{"formula": "ordered Ca0.5Ba0.5TiO3", "sg": "Amm2", "xc": "PBEsol", "formation energy from the elements [eV atom⁻¹]": -3.24}